compound, symmetry, system, theory, remark, result
Pd₇Ga, #225, -, DFT-HSE06, -, lowest optical phonon frequency at Γ (imaginary shown as negative) 52.15 1/cm
Sc₂ZrIn, #123, (001) in-plane biaxial strain of +1%, DFT (LDA), without LO-TO splitting, highest Γ-point phonon frequency 220 1/cm